DFT results

Ca$_4$Bi$_2$AsPO$_{12}$ in #8 / r2SCAN+D4 (remark: doubtful: it includes the strain energy of another functional's geometry) / ΔH$_{mix}$ relative to Ca$_2$BiAsO$_6$ (Cmc21) and Ca$_2$BiPO$_6$ (Cmc21): 1.282 meV atom⁻¹